Computed values

compound; system; method; remark; ¹¹⁵In quadrupole coupling C_Q (eQV_zz/h) [MHz]; ηQ
amorphous InGaZnO4 with a low mass density of 4.75 g cm⁻³; "In atom (with a share of the trapped electrons; neighbours O at 2.12, 2.18 and 2.18 Å; nearest metal Zn at 2.49 Å; 4.74 Å from the defect) at interstitial H (charge -1; as a hydroxyl; nearest metals Zn at 2.4 Å, In at 2.7 Å, In at 2.8 Å, Zn at 2.9 Å and In at 2.9 Å)"; HSE06 on r2SCAN geometries; "such values missed their lab check, which had only other elements; a learned potential made the glass; metals trap two of the electrons, and in HSE06 such forms are almost never as stable as charge +1; includes a lasting rearrangement of the glass"; -447; 0.34